1. K2 O6 Te1 Ti1 (space group R3): derived from HSE06, and from the study of self-trapping (r2SCAN, with the carrier's self-interaction removed), with any spin-orbit correction theoretical bandgap with any SOC correction, minus the depth of the electron polaron level 3.07 eV
2. Ba2 O6 Sr1 Te1 (space group R-3): derived from HSE06, and from the study of self-trapping (r2SCAN, with the carrier's self-interaction removed), with any spin-orbit correction theoretical bandgap with any SOC correction, minus the depth of the electron polaron level 2.95 eV
3. Al2GeO5 (space group Pnnm): derived from HSE06, and from the study of self-trapping (r2SCAN, with the carrier's self-interaction removed), with any spin-orbit correction theoretical bandgap with any SOC correction, minus the depth of the electron polaron level 2.91 eV
4. Mg3 Mo1 O6 (space group R3): derived from HSE06, and from the study of self-trapping (r2SCAN, with the carrier's self-interaction removed), with any spin-orbit correction theoretical bandgap with any SOC correction, minus the depth of the electron polaron level 2.27 eV
5. Ca2HfO4 (space group Pbam): derived from HSE06, and from the study of self-trapping (r2SCAN, with the carrier's self-interaction removed), with any spin-orbit correction theoretical bandgap with any SOC correction, minus the depth of the electron polaron level 4.67 eV
6. Nb1 O10 V3 (space group P-4m2): derived from HSE06, and from the study of self-trapping (r2SCAN+rVV10, with the carrier's self-interaction removed), with any spin-orbit correction theoretical bandgap with any SOC correction, minus the depth of the electron polaron level 1.77 eV
7. Ge1 O4 Ti1 (space group Cmmm): derived from HSE06, and from the study of self-trapping (r2SCAN, with the carrier's self-interaction removed), with any spin-orbit correction theoretical bandgap with any SOC correction, minus the depth of the electron polaron level 2.28 eV
8. Ca3 O6 W1 (space group P21/c): derived from HSE06, and from the study of self-trapping (r2SCAN+rVV10, with the carrier's self-interaction removed), with any spin-orbit correction theoretical bandgap with any SOC correction, minus the depth of the electron polaron level 3.24 eV
9. geikielite (MgTiO3) (space group R-3): derived from HSE06, and from the study of self-trapping (r2SCAN, with the carrier's self-interaction removed), with any spin-orbit correction theoretical bandgap with any SOC correction, minus the depth of the electron polaron level 3.62 eV
10. cubic Y2O3: derived from HSE06, and from the study of self-trapping (r2SCAN, with the carrier's self-interaction removed), with any spin-orbit correction theoretical bandgap with any SOC correction, minus the depth of the electron polaron level 4.03 eV
11. Cu1 O2 Rb1 (space group Cmcm): derived from HSE06, and from the study of self-trapping (r2SCAN, with the carrier's self-interaction removed), with any spin-orbit correction theoretical bandgap with any SOC correction, minus the depth of the electron polaron level 2.08 eV
12. zircon-type ScVO4 (space group I41/amd): derived from HSE06, and from the study of self-trapping (r2SCAN, with the carrier's self-interaction removed), with any spin-orbit correction theoretical bandgap with any SOC correction, minus the depth of the electron polaron level 3.13 eV